Computed values

formula	symmetry	case	theory	remark	result
WCo3Al2 intermetallic	P4/mmm	-	DFT (r2SCAN)	-	reflectivity R(λ = 589 nm) 54.37 %; refractive index at 589 nm 3.498; refractive index at 193 nm 1.885; optical extinction coefficient at a wavelength of 193 nm 2.369
MgHg5Se6 (magnesium mercury selenide)	R32	-	DFT (r2SCAN)	-	reflectivity R(λ = 589 nm) 31.04 %; refractive index at 589 nm 3.177; optical extinction coefficient at a wavelength of 589 nm 0.991; refractive index at 193 nm 1.895; optical extinction coefficient at a wavelength of 193 nm 1.455
Mg2Cu3ZnO6 (magnesium copper zinc oxide)	Pm	-	r2SCAN+rVV10	doubtful: a missing or small moment may come from starting with too little spin, or none	reflectivity R(λ = 589 nm) 27.70 %; refractive index at 589 nm 1.427; optical extinction coefficient at a wavelength of 589 nm 1.416; refractive index at 193 nm 1.841; optical extinction coefficient at a wavelength of 193 nm 0.567
MnIr3O8 (manganese iridium oxide)	R-3m	-	r2SCAN+rVV10	doubtful	reflectivity R(λ = 589 nm) 18.41 %; refractive index at 589 nm 1.932; optical extinction coefficient at a wavelength of 589 nm 0.935; refractive index at 193 nm 2.192; optical extinction coefficient at a wavelength of 193 nm 1.490
Cs2PdCdBr6 (cesium palladium cadmium bromide)	I4/mmm	-	TASK	-	reflectivity R(λ = 589 nm) 8.957 %; refractive index at 589 nm 1.852; optical extinction coefficient at a wavelength of 589 nm 0.059; refractive index at 193 nm 1.752; optical extinction coefficient at a wavelength of 193 nm 0.072
NiCo2Ga3 intermetallic	P4/mmm	-	DFT (r2SCAN)	-	reflectivity R(λ = 589 nm) 48.78 %; refractive index at 589 nm 2.535; optical extinction coefficient at a wavelength of 589 nm 2.702; refractive index at 193 nm 2.376; optical extinction coefficient at a wavelength of 193 nm 3.065
GeCl3	R-3	pressure: 3 GPa	GW (G₀W₀@HSE06)	doubtful: the result may owe much to the strain of another method's geometry	reflectivity R(λ = 589 nm) 7.755 %; refractive index at 589 nm 1.772; refractive index at 193 nm 2.102; optical extinction coefficient at a wavelength of 193 nm 0.000
BaNiCl6 (barium nickel chloride)	R-3m	pressure: 1 GPa	DFT (PBEsol)	-	reflectivity R(λ = 589 nm) 21.11 %; refractive index at 589 nm 1.519; optical extinction coefficient at a wavelength of 589 nm 1.165; refractive index at 193 nm 2.218; optical extinction coefficient at a wavelength of 193 nm 0.412
CsCl-type PdIn	-	+3.6% equibiaxial strain in (110)	DFT (PBEsol)	-	reflectivity R(λ = 589 nm) 53.96 %; refractive index at 589 nm 1.829; optical extinction coefficient at a wavelength of 589 nm 2.809; refractive index at 193 nm 1.298; optical extinction coefficient at a wavelength of 193 nm 2.168
Cu4Ge2Se3S3	Pmm2	Pmm2 order with 56% unlike pairs	DFT (PBEsol)	-	reflectivity R(λ = 589 nm) 28.93 %; refractive index at 589 nm 2.988; optical extinction coefficient at a wavelength of 589 nm 0.957; refractive index at 193 nm 2.184; optical extinction coefficient at a wavelength of 193 nm 1.738
Cu3Sb4 (copper antimonide)	C2/m	pressure: 7.5 GPa	DFT (PBEsol)	-	reflectivity R(λ = 589 nm) 75.00 %; refractive index at 589 nm 2.361; optical extinction coefficient at a wavelength of 589 nm 5.145; refractive index at 193 nm 0.816; optical extinction coefficient at a wavelength of 193 nm 2.412
2H-WTe2	P63/mmc	+1.5% uniaxial strain along [11-20], other dimensions held	HLE17	-	reflectivity R(λ = 589 nm) 44.37 %; refractive index at 589 nm 4.364; optical extinction coefficient at a wavelength of 589 nm 1.614; refractive index at 193 nm 1.454; optical extinction coefficient at a wavelength of 193 nm 1.728
Cu2SiSe3	Cm	-	DFT (PBEsol)	doubtful: it relaxed to a cell whose proportions differ from the given one's by over 8%	reflectivity R(λ = 589 nm) 33.11 %; refractive index at 589 nm 3.431; optical extinction coefficient at a wavelength of 589 nm 0.941; refractive index at 193 nm 2.225; optical extinction coefficient at a wavelength of 193 nm 2.004
YFeIn5 intermetallic	P4/mmm	-	DFT (PBEsol)	not the ground state	reflectivity R(λ = 589 nm) 64.50 %; refractive index at 589 nm 4.164; optical extinction coefficient at a wavelength of 589 nm 4.500; refractive index at 193 nm 0.756; optical extinction coefficient at a wavelength of 193 nm 2.316
Y2CoNi4Si3	P-4m2	-	DFT (r2SCAN)	-	reflectivity R(λ = 589 nm) 55.77 %; refractive index at 589 nm 2.571; optical extinction coefficient at a wavelength of 589 nm 3.240; refractive index at 193 nm 1.808; optical extinction coefficient at a wavelength of 193 nm 1.775
MgPdAu6 intermetallic	I4/mmm	-2.4% equibiaxial strain in (001)	DFT (PBEsol)	-	reflectivity R(λ = 589 nm) 62.52 %; optical extinction coefficient at a wavelength of 589 nm 3.375; optical extinction coefficient at a wavelength of 193 nm 1.532